Computed values

| formula | space group | functional | density of states within about 0.4 eV of the Fermi level [states/eV per atom] | spin polarisation near the Fermi level [%] | largest spin moment on one atom [μB] |
|---|---|---|---|---|---|
| Fe2Pt2Ni7 | C2/m, monoclinic | PBEsol | 1.222 | -44.16 | 2.695 |